Computed values

Task: estimate the r2SCAN+SOC result for the (010) surface of Ti3AuAl2 (Cmmm) (11.7 Å film).
Answer: vacuum work function 4.1 eV

Task: estimate the r2SCAN+rVV10 result for the (001) face of VNiGe (P21/m) (13.4 Å thick film).
Answer: vacuum work function 4.6 eV

Task: estimate the r²SCAN result for the (101) face of β-MoNi4 (11.9 Å thick film).
Answer: vacuum work function 4.7 eV

Q: What does GGA-PBEsol give for the (100) face of ThCuPO (P4/nmm) (5.8 Å thick film)?
A: The vacuum work function is 3.5 eV.

Q: What does GGA-PBEsol give for the (001) surface of AgAu3Sn (C2/c) (9.7 Å film) (remark: doubtful: the cells may differ in a second way, such as a distortion that only some of them made, so their differences needn't come from the stated change)?
A: The vacuum work function is 4.8 eV.

Task: estimate the r2SCAN+D3(BJ) result for the (001) face of Sc2ZnN (Cmcm) (6.6 Å thick film).
Answer: vacuum work function 3.5 eV

Task: estimate the GGA-PBEsol result for the (001) surface of HgSe (Pmmn) (19.2 Å film).
Answer: vacuum work function 4.7 eV

Task: estimate the HSE result for the (001) face of V3B3C (Cmcm) (4.4 Å thick film).
Answer: vacuum work function 4.5 eV

Q: What does GGA-PBEsol give for the (110) surface of RuNi4Al5 (P4/mmm) (8.2 Å film)?
A: The vacuum work function is 4.8 eV.

Task: estimate the GGA-PBEsol result for the (110) surface of Sc4RuPd3 (P4/mmm) (4.5 Å film).
Answer: vacuum work function 3.7 eV

Q: What does MS1 give for a (101)-cut slab of Sr2BiF2 (around 8 Å in thickness, indices relative to the ordered structure's axes, outermost F exchanged for Cl)?
A: The vacuum work function is 2.7 eV.

Task: estimate the LDA result for the (101) surface of Mg5LaAg4 (P4/mmm) (9.7 Å film).
Answer: vacuum work function 3.8 eV

Q: What does r2SCAN+rVV10 give for the (110) face of Ru2PtNiAl4 (P4/mmm) (6.4 Å thick film)?
A: The vacuum work function is 4.9 eV.

Task: estimate the HSE result for the (100) face of ruthenium monoboride (Immm) (8.7 Å thick film).
Answer: vacuum work function 4.8 eV

Task: estimate the r2SCAN+D3(BJ) result for the (10-11) face of dititanium nitride (P-31m) (12.9 Å thick film).
Answer: vacuum work function 3.0 eV

Task: estimate the HSE result for the (110) face of Ta5W4Ru (P4/mmm) (9.0 Å thick film).
Answer: vacuum work function 4.8 eV

Q: What does MS-PBEl give for the (110) face of TaPdZn2 (P4/mmm) (8.1 Å thick film)?
A: The vacuum work function is 4.4 eV.

Q: What does HSE give for the (100) face of Rh3GeBi2 (Cmc21) (17.4 Å thick film)?
A: The vacuum work function is 4.4 eV.

Q: What does LDA give for I substituting for Se (6-fold site) in a sheet of Bi2Se2Te (1 in 14) (remark: doubtful)?
A: The vacuum work function is 4.3 eV.

Task: estimate the r²SCAN result for the (010) face of V3Mo (Cmcm) (4.2 Å thick film).
Answer: vacuum work function 4.5 eV

Q: What does GGA-PBEsol give for the (100) face of AuCu2In4 (C2/m) (3.6 Å thick film)?
A: The vacuum work function is 4.0 eV.

Q: What does GGA-PBEsol give for the (100) face of CaMgP (I4/mmm) (8.2 Å thick film) (remark: doubtful)?
A: The vacuum work function is 3.2 eV.

Task: estimate the GGA-PBEsol result for the (001) surface of YIrGa (Pnma) (11.5 Å film).
Answer: vacuum work function 3.1 eV

Q: What does v2-sregTM give for the (001) face of Ta3Al (Cmcm) (4.7 Å thick film)?
A: The vacuum work function is 4.8 eV.